{"compound": "non-crystalline Si0.81B0.19Ox", "method": "r2SCAN meta-GGA", "remark": "a learned potential made the glass", "ε_s": 3.59}
{"compound": "non-crystalline silicon boron oxynitride (Si0.73B0.27O0.693N0.781)", "method": "r2SCAN with HSE06's shift", "remark": "a learned potential made the glass", "computed Tauc band gap [eV]": 5.24, "refractive index at a wavelength of 633 nm": 1.747}
{"compound": "non-crystalline Al0.43B0.23Na0.22Si0.12O1.34", "method": "r2SCAN meta-GGA", "remark": "a learned potential made the glass", "ε_s": 6.32}
{"compound": "non-crystalline Hf0.6Y0.4O1.8", "method": "r2SCAN+rVV10", "remark": "a learned potential made the glass", "mass density [g/cm3]": 7.819, "elastic modulus (E) [GPa]": 125, "average cation coordination number": 6.37, "mean nearest-neighbour bond distance [Å]": 2.185, "per-atom formation energy [eV atom⁻¹]": -3.79}
{"compound": "non-crystalline Sb0.49Se0.27Te0.24", "method": "r2SCAN with HSE06's shift", "remark": "a learned potential made the glass; this method failed a lab check: Tauc gap, between like materials", "computed Tauc band gap [eV]": 0.696}
{"compound": "non-crystalline Al0.87Zr0.13Ox", "method": "r2SCAN with HSE06's shift", "remark": "a learned potential made the glass", "computed Tauc band gap [eV]": 5.58, "refractive index at a wavelength of 633 nm": 1.767}
{"compound": "non-crystalline Se0.53Si0.47", "method": "r2SCAN meta-GGA", "remark": "a learned potential made the glass", "ε_s": 7.46}
{"compound": "non-crystalline Hf0.53Si0.4Zr0.07Ox", "method": "r2SCAN meta-GGA", "remark": "a learned potential made the glass", "ε_s": 12.6}
{"compound": "non-crystalline La0.51Zr0.42Ge0.07O1.75", "method": "r2SCAN+rVV10", "remark": "a learned potential made the glass", "mass density [g/cm3]": 5.779, "elastic modulus (E) [GPa]": 95.8, "average cation coordination number": 6.41, "mean nearest-neighbour bond distance [Å]": 2.310, "per-atom formation energy [eV atom⁻¹]": -3.58}
{"compound": "non-crystalline ZnInOx (Zn:In = 69:31)", "method": "r2SCAN+rVV10", "remark": "a learned potential made the glass", "mass density [g/cm3]": 6.098, "elastic modulus (E) [GPa]": 97.6, "average cation coordination number": 4.56, "mean nearest-neighbour bond distance [Å]": 2.049, "per-atom formation energy [eV atom⁻¹]": -1.61}
{"compound": "non-crystalline In0.69Ga0.21Al0.1Ox", "method": "r2SCAN with HSE06's shift", "remark": "a learned potential made the glass", "refractive index at a wavelength of 633 nm": 2.042}
{"compound": "non-crystalline Se-Ge (30 at.% Ge, balance Se)", "method": "r2SCAN with HSE06's shift", "remark": "a learned potential made the glass; this method failed a lab check: Tauc gap, between like materials", "computed Tauc band gap [eV]": 1.70}
{"compound": "non-crystalline Ti0.53Al0.47O1.77", "method": "r2SCAN+rVV10", "remark": "a learned potential made the glass", "mass density [g/cm3]": 3.644, "elastic modulus (E) [GPa]": 139, "average cation coordination number": 5.19, "mean nearest-neighbour bond distance [Å]": 1.892, "per-atom formation energy [eV atom⁻¹]": -3.26}
{"compound": "amorphous In77Hf23 oxide", "method": "r2SCAN+rVV10", "remark": "a learned potential made the glass", "mass density [g/cm3]": 7.490, "elastic modulus (E) [GPa]": 121, "average cation coordination number": 5.82, "mean nearest-neighbour bond distance [Å]": 2.147, "per-atom formation energy [eV atom⁻¹]": -2.28}
{"compound": "non-crystalline Ge0.4Ti0.37Nb0.23O2.12", "method": "r2SCAN meta-GGA", "remark": "a learned potential made the glass", "ε_s": 15.4}
{"compound": "non-crystalline Si0.41B0.28Y0.16Al0.15O1.71", "method": "r2SCAN meta-GGA", "remark": "a learned potential made the glass", "ε_s": 6.51}